First-principles data

| Crystal | Space group | System | Functional | Remark | Volume per atom [A^3/atom] |
|---|---|---|---|---|---|
| YZrPt | P4/nmm | - | AM05 | - | 24 |
| Cd₂ZnO₃ | Cc | external pressure of 10 GPa | BEEF-vdW | - | 12 |
| Ba₂Ga | I4/mmm | - | HSE | - | 44 |
| AlIn₂P₃ | P6₃22 | - | vdW-DF3-opt2 | - | 20 |
| Sn6STe5 | P-3m1 | -3% biaxial strain in the (10-10) plane | r²SCAN | - | 30 |
| CaMgSeS | Amm2 | - | GGA-PBEsol | - | 23 |
| HfZrC | Pmn2₁ | - | GGA-PBEsol | - | 16 |
| SrCuAgGeS₃Se | P1 | external pressure of 4 GPa | r²SCAN | - | 21 |
| Ir₂CuAl₄ | R-3m | - | HISS | - | 14 |
| Zr₃S₂Se₄ | P-3m1 | +1% equibiaxial strain in (0001) | DFT-LDA | - | 23 |
| Li₂CaTiO₄ | I-42m | - | sX-LDA | - | 10 |
| Rb2CrH5 | P4/mmm | - | r2SCAN+rVV10 | not the ground state | 18 |